| Compound | Space group | Functional | Calculated band gap [eV] |
|---|---|---|---|
| calcium molybdenum selenide CaMoSe₄ | I4₁/a | MN12-SX | 0.90 |